Computed values

At the r²SCAN level, Pt hopping between interstitial positions in diniobium nitride (Nb2N) (space group P-31m, #162) shows a Bader charge on Pt at the saddle point of -1.29 e, a magnetic moment of Pt at the transition state of 0 μ_B, a defect relaxation volume in the saddle-point configuration of 18.6 Å³, a nearest platinum-niobium distance at the transition state of 2.30 Å and a nearest platinum-nitrogen distance at the transition state of 2.77 Å.

At the r²SCAN level, an extra Pt atom in amorphous Ir45Ta55 (relaxed from the largest voids, mean over sites) (remark: a learned potential made the glass) shows a Q_B(Pt), relaxed site of -1.29 e, a Pt Bader volume at the local minimum of 19.3 Å³, a Pt magnetic moment at the energy minimum of 0 μ_B and a shortest interatomic distance from Pt after relaxation of 2.56 Å.

According to r²SCAN, Pt_P in molybdenum phosphide (MoP) (space group P-6m2, #187) has a net Bader charge of platinum of -0.89 e, a μ(Pt) of 0 μ_B, a relaxation volume of 6.9 Å³, a minimum Pt-Mo distance of 2.57 Å and a minimum Pt-P distance of 3.08 Å.